Calculated properties

Bi₂Sb₂Se₃Te₃ (R3m), ordered, space group R3m, 20% unlike pairs / rev-vdW-DF2 / energy per atom referenced to the R-3m-ordered phase with 0% unlike pairs 5.302 meV atom⁻¹